First-principles data

Q: What does r²SCAN+rVV10 give for the ClF₃ adsorption complex on clean Ti(0001) (coverage 0.84 per nm², reacted: split into Cl (on Ti) and 3 × F (on Ti), 3 Cl-F bonds opened) (remark: the slab's magnetism is unchecked; the slab's magnetism is probably much exaggerated)?
A: The shortest Cl-Ti bond length between adsorbate and surface is 2.48 angstrom and the shortest F-Ti bond length between adsorbate and surface is 2.05 angstrom.

Q: What does r²SCAN+rVV10 give for Si2Cl6 adsorbed on chlorinated rutile TiO2(110), with 2.6 terminal Cl and 2.6 bridging Cl per nm² (coverage 0.87 per nm², intact)?
A: The shortest Cl-Ti bond length between adsorbate and surface is 3.19 angstrom, the largest change in d(Si–Cl) from the free to the adsorbed molecule is 0.031 angstrom and the largest-magnitude change in Si-Si bond length on adsorption (signed) is 0.005 angstrom.